## Au2Se (I41/amd), no spin
r2SCAN+rVV10 results
volume: 21.1 Å³/atom

## BaP$_{2}$ (P2$_{1}$/m, monoclinic)
r2SCAN results
volume: 30.3 Å³/atom